DFT results

* Nb2Fe3Al [P63/mmc], (10-12) surface: r2SCAN work function φ 3.91 eV
* LiSr24Ca7O32 [R3m]: r2SCAN net magnetization 0.00 μB per atom
* Hf2CS MAX phase: r2SCAN+rVV10 mass per unit volume 11.30 g/cm^3, decomposition energy (negative if stable) -45 meV per atom, atomization energy per atom 7.57 eV/atom, N(E_F) 0.14 per eV per atom
* Mg4GaAl3Cr4S16 [P2/m]: r2SCAN formation energy per atom -1.27 eV/atom
* GaV3O9 (100) surface [C2/c]: r2SCAN r²SCAN adsorption energy of H2O -1.30 eV
* MgNiO2 [P4/mmm]: HSE06 cell volume per atom 9.1 A^3/atom
* AsIO5 [Cc], N substituting for O (N_O): r2SCAN, against HSE06's band edges donor transition level below the conduction band minimum 2.04 eV, energy separation between the deepest defect level and the nearest band edge 1.92 eV, E_A − E_V of the dopant 1.92 eV
* Ca4Sb2Te [I-42d]: r2SCAN formation energy per atom -1.44 eV/atom
* Mg7Pd2Ga2 (11-1) surface [C2/m]: RPBE RPBE-calculated hydrogen adsorption energy ΔE_H* -0.06 eV
* LuGa11Si36C36N12 [Cm]: r2SCAN formation energy per atom -0.40 eV/atom
* Nb4FeP [I422]: r2SCAN cell volume per atom 15.8 A^3/atom
* Ca23CrZr4O32 [P2/m]: r2SCAN0 mass per unit volume 3.60 g/cm^3, decomposition energy (negative if stable) 34 meV per atom
* Ni7SnO16 [P-3m1]: r2SCAN+U+rVV10 cell volume per atom 10.1 A^3/atom
* Ca4Sn4O11 [P1]: r2SCAN formation energy per atom -2.38 eV/atom
* Ti4GaC3 [P63/mmc]: r2SCAN elongation of the Wulff shape 1.15, flatness of the equilibrium crystal shape 1, largest {hkl} Wulff area fraction 43 %, weighted surface energy of the Wulff shape 2.27 J m⁻², energy of formation of a 5 nm nanocrystal -0.717 eV/atom, particle sphericity from the Wulff construction 0.90
* Y2NiGaSi5 (111) surface [Amm2], no spin: r2SCAN surface energy 1.20 J m⁻²